- SnNiAg2, (100) surface slab, about 9 Å thick (on the ordered crystal's own axes): PBEsol E_vac − EF 4.6 eV
- Tl3NSe3 in R3m: LDA E_form 0.1 eV atom⁻¹